Calculated properties

formula & space group & system & method & remark & result \\
\hline
bare Si0.5Ge0.5(100) slab with surface dimers buckled in a p(2 × 2) pattern & - & surface Si atom (bonded to Si and 2 Ge, and to O of the adsorbate; 4.2 Å below the adsorbate-free surface's top heavy atom) beside reacted RuO4 (split into ORu (on Ge and Si), 2 × O (on Ge and Si) and O (on Si)), areal coverage of 0.82 per square nanometer & r2SCAN ΔSCF on r2SCAN+rVV10 geometries & its lab check passed, but had no case like this; one random arrangement of the alloy; other products may be lower & Si 2p3/2 binding energy (referenced to the vacuum level of the adsorbate-free surface, calibrated to one measured line) 105.04 eV; ΔBE(Si 2p3/2) vs. the substrate peak 0.83 eV; Si 2p3/2 BE shift from the substrate line (initial-state part only) 0.59 eV; final-state component of the Si 2p3/2 CLS (referenced to the substrate line) 0.24 eV \\
α-cristobalite SiO2(101) slab terminated by 2.4 Me3SiO and 2.4 OH groups per nm² of surface & - & O atom (in a molecule with no bond to the surface; bonded to C and Si; one of 3 alike) of intact adsorbed SiPh(OMe)3, areal coverage of 0.61 per square nanometer & r2SCAN on r2SCAN+rVV10 geometries & one of several forms of this termination & atoms-in-molecules (AIM) charge on O in the ground state -1.39 e; Q_Bader of O (final state, incl. core-hole charge) -0.79 e; core-hole-induced increase in the adsorbate's Bader electron count (overestimates CT) 0.06; full span of initial-state O 1s XPS shifts within the set of like atoms (highest − lowest) 0.32 eV \\
beta-Si3N4 & P63/m & Gd on Si's site & G0W0@r2SCAN + r2SCAN relaxation energies & the carriers may be the host's own; a charge may not be stable; an unsure finite-size correction; the host's gap may be too narrow; not converged with the cell's size; not checked against measurements; 4f levels left out & transition level (-/3-) above E_v 6.17 eV \\
interstitial O near the interface of SiO2 on Si(001) (model 2) & - & 0.0 Å into the Si from interface 1, bonded to 2 Si at charge 0, Fermi level at the VBM of Si, against O2 molecules & r2SCAN meta-GGA & one site in one model; the defect moves or rebonds away from this site; not checked against measurements & defect formation energy in charge state 0 -4.59 eV \\
AlH3(N(CH3)3) adsorbed on Mo(110) precovered with 8.0 Cl per nm² & - & 1.12 nm² cell & optB88-vdW//rev-vdW-DF2 & the same calculation in rev-vdW-DF2 missed its lab check on clean surfaces; the layer rearranges into a higher form than its reference, and a lower one may exist; it may split as it lands & E_ads (negative if bound) -1.75 eV \\
bare Ge(100), with buckled dimers (p(2×2)) & - & band of the rock of CH3 bonded to N (mixed with the antisymmetric N-C stretch of CH3 bonded to N; the 3rd highest in wavenumber of 3 such; 7 modes per cell) at the reacting site after the step Hf(NMe2)4 → Hf(NMe2)3* + NMe2*, 1.3 nm² cell & DFT (PBEsol) & not checked against measurements; another conformer than in r2SCAN+rVV10; the product may have lower forms; rough, from few k-points & absolute IR intensity A per cell (E ∥ surface, both directions summed) 34 km/mol \\
amorphous InGaZnO4 & - & one Ne atom, at one cell's bottleneck, in a ring of 2 Ga, 3 In, 1 Zn and 6 O atoms, centred 1.75 Å from the nearest atom of the undisturbed glass, closest contact Ne to O 2.27 Å & r2SCAN+rVV10 & not checked against measurements; a learned potential made the glass; bonds of the glass change; a lower path may be missing & permeation activation energy E_P (maximum along the most favorable pathway through the glass, measured from the free gas) 2.48 eV; migration barrier from the lowest-energy site to the highest saddle point on the most favorable path through the glass 1.91 eV; zero-point contribution to the permeation barrier 0.04 eV \\
amorphous indium gallium zinc oxide with an atomic ratio of In:Ga:Zn = 1:4:1 & - & O atom (bonded to 1 Ga and 2 Zn at 1.82 to 2.01 Å), sample 3, generated by quenching, no defect introduced & LAK on r2SCAN geometries & such values missed their lab check; a learned potential made the glass & ¹⁷O quadrupolar coupling constant C_Q -3.14 MHz \\
surface reaction HCOOH_ads → HCOO_ads + H_ads on Ir(211) with 1.8 × 10¹⁴ cm⁻² of preadsorbed CH2CHCH2 & - & lateral cell area: 1.09 nm² & optB88-vdW//rev-vdW-DF2 & the same calculation in rev-vdW-DF2 missed its lab check on clean surfaces' barriers; the barrier may be too low, as DFT didn't follow the whole path; any barrier to entering the layer is left out & transition-state energy relative to the gas-phase reactant -0.86 eV \\
monoclinic zirconium(IV) oxide & P21/c & Zr-site Ir, charge +2, spin 3/2, about C1 symmetry, nucleus: Zr with 7 O at 2.04 to 2.25 Å, 3.23 Å from the atom with the most spin & PBEsol on HSE06 geometries & not checked against measurements & quadrupole interaction constant eQV_zz/h for zirconium-91 21.2 MHz \\
C & Fd-3m & interstitial H at the 90° Shockley partial, Burgers vector 1/6⟨112⟩, line along ⟨110⟩, glide plane (111), core structure: glide set, with the double-period reconstruction, one defect per 10.1 Å of line & HSE06 on r2SCAN geometries & the same calculation in r2SCAN missed its lab check in Si & binding energy to the dislocation (positive = attractive) at a Fermi level 0.01 eV above the VBM 2.32 eV; binding energy to the dislocation (positive = attractive) at a Fermi level 4.81 eV above the VBM 3.48 eV \\
additional N atom in a-Ti35Al15N50 & - & in one cell, at the highest saddle of the easiest endless path, with nearby atoms Al 1.87, Ti 1.91, Ti 1.91, Ti 2.19 Å away & r2SCAN meta-GGA & a learned potential made the glass & Bader charge on N -1.67 e; partial atomic volume Ω_N (rough estimate) 9.3 Å3; change in the cell's magnetic moment on adding N -1.63 μB; Δr_max over all host atoms (found for N) 0.96 Å \\
SiCl* on Si-terminated tetragonal WSi2(112) with O* preadsorbed at 12.9 nm⁻² & - & lateral cell area: 1.24 nm² & rev-vdW-DF2 & the surface itself rearranges; the layer rearranges into a higher form than its reference, and a lower one may exist; an adsorbed state may be short-lived; may include a further rebuilding of the surface & Bader net charge Q_ads -0.02 e; adsorbate-induced work function change 0.05 eV; harmonic ν_max of the adsorbate 548 cm⁻¹ \\
amorphous Al2O3 with 7.2 OH per nm² & - & C atom (in C2H6In; bonded to 3 H and In; C-In 2.14 Å) of the adsorbed product of the step O-H* + InMe3 → O-InMe2* + CH4, coverage 0.90 per nm² & r2SCAN ΔSCF on r2SCAN+rVV10 geometries & its lab check passed, but had no case like this; one small patch, and a learned potential made the glass; the surface is metastable, as it has a lower form; the product may have lower forms & C 1s binding energy (referenced to the vacuum level of the adsorbate-free surface, calibrated to one measured line) 288.82 eV \\
a single Mo adatom at a close-packed step of Ag(100) & - & - & transition-state theory on PBEsol with r2SCAN+rVV10's prefactor & the same calculation in r2SCAN+rVV10 missed its lab check on barriers; the adatom is metastable, as it's lower once it enters or rearranges the surface & single-path rate of adatom descent at the step via the hopping mechanism at 25 °C 0.0019 s⁻¹; single-path rate of adatom descent at the step via the hopping mechanism at 100 °C 2.2 s⁻¹; single-path rate of adatom descent at the step via the hopping mechanism at 250 °C 6600 s⁻¹; single-path rate of adatom descent at the step via the hopping mechanism at 400 °C 560000 s⁻¹ \\
Si(111) with a single hydrogen atom chemisorbed on each first-layer silicon atom & - & etch step (*Si)3Si(CH3) + H2O(g) → (*Si)2Si(CH3)(OH) + *SiH (H2O breaking the Si-Si back bond), 1.15 nm² slab model & RPBE//r2SCAN+rVV10 & r2SCAN+rVV10 missed its lab check on barriers & reaction barrier measured from the adsorbed initial state 2.40 eV; ΔE_TS vs. isolated reactants 2.43 eV; back-reaction barrier 1.57 eV \\